Simulation summary

Crystal & Space group & System & Theory & Remark & Result \\
\hline
Ti5Si3 & P63/mcm & Cr diffusion via vacancies, Ti-substitutional, in a pair with V_Ti, rich limits at Δμi = 0 or zero vacancy formation energy, whichever is reached first, without other compounds & RPBE on r²SCAN geometries & the same calculation in r2SCAN missed its lab check; diffusion in real samples may be far faster & activation energy of diffusion with equilibrium vacancies, Ti-rich 5.52 eV; activation energy of diffusion with equilibrium vacancies, Si-rich 4.32 eV \\
MoOCl4* dissociation to MoOCl3* + Cl* on Si/Mo(321) with 5.4 Si atoms/nm² & - & simulation cell of 1.11 nm² in the surface plane & optB88-vdW//rev-vdW-DF2 & the same calculation in rev-vdW-DF2 missed its lab check on clean surfaces' barriers; further bonds break past the saddle & Ea,app (from the gas-phase reactant) -4.21 eV; transition-state destabilization relative to the clean surface, both energies referenced to the gas (positive = less stable) 2.51 eV \\
reaction of GeClI3 with HI to form GeI4 and HCl in the gas phase & - & - & PBE0-D3(BJ)//ωB97X-D3(BJ) & - & enthalpy of reaction at 298 K -14.1 kJ/mol \\
adsorbate-free Au(111) surface & - & ordered monolayer of C6H6O (R-OH → RO* + ½ H2, R = phenyl), 3.43 × 10¹⁴ molecules/cm², 1 per cell & optB88-vdW on rev-vdW-DF2 geometries & not checked against measurements; without the herringbone reconstruction & energy change per molecule on reaction of the gas with the uncoated surface (negative if energy is released) 0.29 eV \\
interstitial O near the Si(001)/HfSiO4 interface & - & 0.7 Å into the Si from interface 2, the lower (001) face of Si against HfSiO4, bonded to 2 Si at charge 0, Fermi level at the VBM of Si, against O2 molecules & hybrid DFT (HSE06) & one site in one model; not checked against measurements & E_f (q = 0) -3.63 eV \\
polar orthorhombic (Pca21) Hf0.5Zr0.5O2 with Ga on 6.25% of the cation sites and P on 6.25% of the cation sites & - & stress-free, one quasi-random Hf14Zr14Ga2P2O64 cell & DFT (PBEsol) & - & direction-averaged clamped-strain static permittivity 25.2; long-axis (a) static dielectric constant, strain-clamped 21.0; b-axis static k value at fixed strain 25.6; static relative permittivity εr along the polar c-axis at constant strain 29.0 \\
adsorbed Ir cluster of 6 atoms on fluorinated alpha-Al2O3 (0001) having 15.3 F/nm² in bridging positions & - & no chemical reaction with the support & DFT (PBEsol) & the same calculation in r2SCAN+rVV10 missed its lab check; the flat form isn't level & relative energy of the upright or heaped isomer with respect to the flat-lying isomer -0.57 eV \\
MoSi2 & I4/mmm & B bound to the Mo vacancy & PBEsol on rescaled r²SCAN geometries & not checked against measurements & log₁₀ cv for 50% B trapping at 100 °C (cv in vacancies per host atom) -9.1; log₁₀ cv for 50% B trapping at 400 °C (cv in vacancies per host atom) -5.5; log₁₀ cv for 50% B trapping at 800 °C (cv in vacancies per host atom) -3.8 \\
ferroelectric orthorhombic HfO2 & - & Si_Hf–Mg_Hf, charge -1, spin 1/2, about C1 symmetry, nucleus: Hf with 7 O at 2.09 to 2.22 Å, 3.58 Å from the atom with the most spin & r²SCAN on HSE06 geometries & this charge is never the stable one; the electron may be partly the host's own & spin density integrated over the atom's Voronoi cell -0.001 electrons \\
glassy Ga2O3 & - & O atom (bonded to 3 Ga at 1.85 to 1.95 Å), no defects, quench #8 & HSE06 on r²SCAN geometries & such values missed their lab check; a learned potential made the glass & ¹⁷O quadrupole coupling C_Q (eQV_zz/h) 5.11 MHz \\
amorphous In-Zn oxide (In:Zn = 1:5) & - & O atom (bonded to 3 In and 1 Zn; 3.87 Å from the defect) at an O vacancy holding two H (charge +2; as one H on metal and a hydroxyl; the missing O was bonded to 2 In and 2 Zn; nearest metals Zn at 1.9 Å, Zn at 1.9 Å, In at 2.6 Å, In at 2.9 Å and Zn at 3.3 Å) & DFT (r2SCAN) & not checked against measurements; a learned potential made the glass; without the cell's charged background, about 0.2 eV higher per unit of positive charge; with the core hole its sign may differ & O 1s binding energy shift without final-state effects, relative to the O average in the defect-free film 0.19 eV; initial-state O 1s core-level binding energy shift relative to the same atom in the defect-free structure 0.07 eV \\
F-43m InAs with [Cl_As] = 1.1×10²¹ cm⁻³ (6.25% of As sites) & - & periodic array of neutral dopants, at the undoped r2SCAN+rVV10 lattice, second-lowest competing form, site symmetry -43m & DFT (r2SCAN) & not checked against measurements & relative energy versus the ground-state form with site point symmetry mm2 0.62 eV; average distance from Cl to its nearest neighbors 2.802 Å; displacement of the Cl atom from its ideal lattice site 0.00 Å \\
m-ZrO2 & - & Vac_O–Ti_Zr, charge 0, spin 1, on the O site with 3 Zr at a mean 2.09 Å, about C1 symmetry, nucleus: Zr with 6 O at 2.03 to 2.26 Å, 3.39 Å from the atom with the most spin & PBEsol on HSE06 geometries & hardly checked against measurements for such a metal; the isotropic part lacks core polarization & anisotropic component (A∥ − A_iso)/2 of the ⁹¹Zr hyperfine tensor -4.62 MHz \\
cleavage of the Si–Si bond in the Si cluster model Si(SiH3)F2-SiH3 by aqueous OH⁻ & - & 4 additional explicit water molecules, 1 M etchant, associative mechanism & r²SCAN-D4/SMD//B3LYP-D4 & this method missed its lab check; the change with temperature is unreliable & log10 of the reaction rate per bond in 1/s from the Eyring equation at 80 °C with 1 M etchant 6.3 \\
amorphous SiO2 with 4.1 OH per nm² & - & band of the Si-O stretch of OH bonded to Si (mixed with the motion of the slab's own bonds; the lower in wavenumber of 2 such; 4 modes per cell) at the reacting site before the step O-H* + Si(nPr)(OMe)3 → O-Si(OMe)3* + C3H8, 1.5 nm² cell & r²SCAN+rVV10 & not checked against measurements; one small patch, and a learned potential made the glass & infrared intensity I⊥ (per cell, field perpendicular to the surface plane) 270 km/mol \\
reaction Ru(cod)(CO)3* → Ru(cyclo[CCH2CH2CHCHCH2CH2CH])(CO)3* + H* on Ru(0001) precovered with 7.5 NH per nm² & - & 1.59 nm² cell, cod: 1,5-cyclooctadiene & r²SCAN+rVV10//rev-vdW-DF2 & the same calculation in rev-vdW-DF2 missed its lab check on clean surfaces' barriers; the layer has a lower arrangement that the search missed; the barrier may be too high, as the path starts above the reactants' lowest state; the saddle has no imaginary mode on a rigid slab & Ea,app (from the gas-phase reactant) -2.84 eV; transition-state destabilization relative to the clean surface, both energies referenced to the gas (positive = less stable) 1.60 eV \\
amorphous In-Ga-Zn oxide (In:Ga:Zn = 1:4:1) & - & Ga atom (bonded to 4 O; 2.69 Å from the defect) at interstitial H (charge -1; as a hydroxyl; nearest metals Ga at 2.3 Å, Ga at 2.4 Å, Ga at 2.6 Å, Ga at 2.7 Å and Ga at 2.8 Å) & DFT (r2SCAN) & not checked against measurements; a learned potential made the glass; metals trap two of the electrons, and in HSE06 such forms are almost never as stable as charge +1; includes a lasting rearrangement of the glass; without the cell's charged background, about 0.2 eV higher per unit of positive charge; with the core hole its sign may differ & Ga 1s binding energy shift without final-state effects, relative to the Ga average in the defect-free film 0.18 eV; initial-state Ga 1s core-level binding energy shift relative to the same atom in the defect-free structure -0.07 eV \\
gaseous Ti(OMe)4(AsH3) & - & name: (arsine)tetramethoxotitanium & ωB97M-V without VV10//ωB97X-D3(BJ) & - & permanent electric dipole moment 0.26 D \\
the reaction Si3H8* → SiH3SiH2SiH2* + H* on Si-terminated C54-TiSi2(111) precovered with 1.7 C6H6 per nm² & - & 1.82 nm² cell & optB88-vdW//rev-vdW-DF2 & the same calculation in rev-vdW-DF2 missed its lab check on clean surfaces' barriers; the saddle is mainly another motion than the bond's breaking & Ea,app (from the gas-phase reactant) -0.89 eV \\
GaN & - & Be_Ga–Al_Ga, net magnetization 1 μB (q = 0), 0 μB (q = -1) & DFT (r2SCAN) & one charge would lose its carrier to a band; this method missed its lab check & transition level ε(0/-1) measured from the VBM -0.05 eV; transition level ε(0/-1) measured down from the CBM 2.41 eV \\
4H-SiC & P63mc & Pd on Si's site, 4H polytype, charge +1, spin 1/2, on the hexagonal site of Si, about C3v symmetry, nucleus: C with 4 Si at 1.88 to 1.89 Å, 6.36 Å from the atom with the most spin, mean of 3 alike & PBEsol on HSE06 geometries & - & isotropic ¹³C hyperfine coupling constant 8.39 MHz; axial component b of the carbon-13 hyperfine tensor (A∥ = a + 2b) 1.40 MHz; spin density integrated over the atom's Voronoi cell 0.014 electrons \\
aqueous MoO2(OH)-OMoO2OH + HF2⁻ reaction (Mo–O cleavage, MoO3 cluster model) & - & with 4 extra explicit water molecules and 1 M etchant, route where the new group first attaches to the metal & r²SCAN-D4/SMD//B3LYP-D4 & this method missed its lab check; includes the metal's uptake of water; the metal may hold too few waters; forms with a further bridge, which can be much lower, were left out & G(reactant complex) − G(separated reactants) at 25 °C -36.1 kJ/mol; activation free energy from the separated reactants to the first transition state (Mo–F bond formation) at 25 °C -20.6 kJ/mol; free energy of intermediate 1 (bond not yet cleaved, new ligand other than water bound to the metal) at 25 °C with respect to the separated reactants -53.0 kJ/mol; ΔG‡ of TS2 (Mo–F bond making with H transfer, 25 °C) measured from the separated reactants -32.2 kJ/mol; relative free energy of the bond-intact second intermediate bearing a new non-aqua ligand on the metal (25 °C, sum of isolated reactants set to zero) -55.4 kJ/mol; Gibbs energy ΔG of transition state 3 (hydrogen transfer step) with respect to infinitely separated reactants at 25 °C -51.7 kJ/mol \\
GaSb & F-43m & under (001)[110] shear, all other stress components relaxed & DFT (r2SCAN) & - & relative volume change at 21% shear strain 0.7 %; relative volume change at 24.5% shear strain 0.8 %; relative volume change at 28% shear strain 0.9 %; relative volume change at 31.5% shear strain 0.6 %; relative volume change at 35% shear strain -1.1 % \\
amorphous In-Ga-Zn-O (In:Ga:Zn = 1:3:6) & - & Ga atom (neighbours O at 1.80, 1.81, 1.85 and 1.86 Å; nearest metal Zn at 2.97 Å; 2.17 Å from the defect) at interstitial H (charge +1; as a hydroxyl; nearest metals Ga at 2.2 Å, Zn at 2.3 Å, Zn at 2.3 Å, Zn at 2.7 Å and Zn at 2.8 Å) & HSE06 on r²SCAN geometries & such values missed their lab check; a learned potential made the glass; includes a lasting rearrangement of the glass & ⁷¹Ga QCC (C_Q) 10.2 MHz; asymmetry ηQ of the quadrupole coupling tensor 0.78 \\
a-InZnO (In:Zn = 2:1) & - & O atom (bonded to 2 In and 1 Zn; to 3 In and 1 Zn without the defect; 2.78 Å from the defect) at an O vacancy (charge +2; the missing O was bonded to 1 In and 3 Zn; nearest metals Zn at 1.8 Å, Zn at 2.0 Å, In at 2.7 Å, Zn at 2.7 Å and In at 3.3 Å) & LAK on r²SCAN geometries & such values missed their lab check; a learned potential made the glass & ¹⁷O quadrupole coupling C_Q (eQV_zz/h) -2.36 MHz \\
amorphous Ga-Zn oxide (Ga:Zn = 1:1) & - & O atom (bonded to 2 Ga and 2 Zn at 1.88 to 2.03 Å), defect-free, quenched sample 3 & HSE06 on r²SCAN geometries & such values missed their lab check; a learned potential made the glass & ¹⁷O quadrupole coupling C_Q (eQV_zz/h) 1.53 MHz \\
intermediate of the gas-phase oxidative addition Ru(CH3)Cp(CO) + CH4 → RuH(CH3)2Cp(CO) & - & spin singlet, original and newly formed bonds coexisting & PBE0-D3(BJ)//ωB97X-D3(BJ) & not checked against measurements & 298 K enthalpy referenced to the isolated reactants -22.8 kJ/mol \\
wurtzite GaN with 8.33% Zn and 8.33% Si on the cation sublattice & - & (0001) thin film, in-plane biaxial strain 0%, one Ga40Zn4Si4N48 quasirandom supercell, homogeneous ferroelectric switching along the path through the planar h-BN-like configuration & HSE06 on r²SCAN+rVV10 geometries & - & theoretical bandgap energy (at the transition state) 3.0 eV \\
gaseous Sc(OH)2 & - & name: dihydroxoscandium & G0W0@ωB97X-D3(BJ)//ωB97X-D3(BJ) & not checked against measurements & binding energy of occupied level 1, counted from the highest, with levels of like energy grouped 6.0 eV; binding energy of occupied level 2, counted from the highest, with levels of like energy grouped 11.4 eV; binding energy of occupied level 3, counted from the highest, with levels of like energy grouped 11.6 eV; binding energy of occupied level 4, counted from the highest, with levels of like energy grouped 15.6 eV; binding energy of occupied level 5, counted from the highest, with levels of like energy grouped 16.5 eV; binding energy of occupied level 6, counted from the highest, with levels of like energy grouped 29.4 eV \\
interstitial O near the interface of Hf0.5Zr0.5O2/SiO2 on Si(001) & - & 0.6 Å into Si from interface 1, upper Si(001)/SiO2 interface, 2 Si bonds at q = 0, 2 Si bonds at q = -2 & hybrid DFT (HSE06) & one site in one model; its rebonding leaves an atom further out short of a bond; the defect moves or rebonds away from this site; not converged with the cell's size; its depth differs with its charge; this method missed its lab check & spacing of the (q/q−1) and (q+1/q) charge transition levels, U_eff = ε(q/q−1) − ε(q+1/q), at q = -1 -0.91 eV \\
the aqueous cleavage of the Si-Cl bond of Si(SiH3)3-Cl (a cluster model of silicon after a halogen's etch) by HF & - & no further explicit waters, etchant at 1 mol/L, direct path with no adduct & r²SCAN-D4/SMD//B3LYP-D4 & this method missed its lab check & maximum Gibbs energy rise from the reactants or any minimum to a later transition state at 25 °C 147.0 kJ/mol; log10 of the reaction rate per bond in 1/s from the Eyring equation at 25 °C with 1 M etchant -13.0 \\
a-GaZnO (Ga:Zn = 5:1) & - & O atom (bonded to 3 Ga; 2.97 Å from the defect) at an O vacancy holding one H (charge +1; as H on metal; the missing O was bonded to 3 Ga; nearest metals Ga at 1.9 Å, Ga at 2.0 Å, Ga at 2.3 Å, Ga at 3.4 Å and Ga at 3.4 Å) & HSE06 on r²SCAN geometries & such values missed their lab check; a learned potential made the glass & ¹⁷O quadrupole coupling C_Q (eQV_zz/h) 3.88 MHz \\